{"formula": "Cr2VNb2N5", "sg": "P1", "case": "P1 order", "xc": "DFT-PBEsol", "remark": "doubtful", "volume per atom [A^3/atom]": 9.4}